We ran r2SCAN meta-GGA on Nb6Ir7Al16 (space group No. 225) and found that its volume is 15.2 Å³ per atom. When Sc5Ni2Au (space group No. 140) is calculated with r2SCAN meta-GGA, the volume is 19.0 Å³ per atom. When Ni4PtCu15 (space group No. 123) is calculated with r2SCAN meta-GGA, the volume is 11.4 Å³ per atom. We ran r2SCAN+U+rVV10 on Fe(NH3)3F3 (space group P21/c) and found that its volume is 8.3 Å³ per atom. When Ca4SnS5 (space group No. 79) is calculated with r2SCAN meta-GGA, the volume is 23.6 Å³ per atom. We ran r2SCAN meta-GGA on La2Au5Zn5 (space group Pmmm) and found that its volume is 19.5 Å³ per atom. When Y3Sc4Pt4 (space group No. 71) is calculated with r2SCAN meta-GGA, the volume is 22.1 Å³ per atom. When K2MgUTe4 (space group No. 10) is calculated with r2SCAN+rVV10, the volume is 34.2 Å³ per atom. We ran r2SCAN meta-GGA on Hf3Ge2 (space group No. 127) and found that its volume is 18.8 Å³ per atom. When TiVSb (space group No. 59) is calculated with r2SCAN meta-GGA, the volume is 17.9 Å³ per atom. We ran r2SCAN meta-GGA on Y6Co2Bi (space group Immm) and found that its volume is 26.3 Å³ per atom. When BaAg2ZnGa (space group No. 44) is calculated with r2SCAN meta-GGA, the volume is 23.4 Å³ per atom. When bismuth antimonide (BiSb) (space group No. 44) is calculated with r2SCAN+rVV10, the volume is 33.0 Å³ per atom. We ran r2SCAN meta-GGA on Au8In2Ga (space group No. 71) and found that its volume is 18.6 Å³ per atom. We ran r2SCAN meta-GGA on Ta4CoSi (space group No. 97) and found that its volume is 15.7 Å³ per atom. We ran r2SCAN meta-GGA on Ba4InSi (space group No. 2) and found that its volume is 43.1 Å³ per atom. When SmPd2Ge (space group Pnma) is calculated with r2SCAN meta-GGA, the volume is 18.7 Å³ per atom. We ran r2SCAN+rVV10 on ThReI (space group No. 166) and found that its volume is 31.0 Å³ per atom. When FeNi2PtN (space group No. 123) is calculated with r2SCAN meta-GGA, the volume is 11.0 Å³ per atom. When Nb4VIr5 (space group No. 123) is calculated with r2SCAN meta-GGA, the volume is 15.4 Å³ per atom. When La6Au5Ge (space group No. 71) is calculated with r2SCAN meta-GGA, the volume is 26.8 Å³ per atom. When ScRhPdCu (space group No. 47) is calculated with r2SCAN meta-GGA, the volume is 14.6 Å³ per atom. When K3La3PaS8 (space group No. 166) is calculated with r2SCAN+rVV10, the volume is 30.2 Å³ per atom. When TbTmH2Br4 (space group P-6m2) is calculated with r2SCAN+rVV10, the volume is 21.6 Å³ per atom.